Computed values

the gas-phase dissociative ionization e⁻ + SiH(OSiH3) → SiH + SiH3O⁺ (rearranged) + 2 e⁻ was studied in B2GP-PLYP-D3(BJ)//ωB97X-D3(BJ) (remark: not checked against measurements), where its 0 K thermochemical limit for the reaction equals 11.43 eV.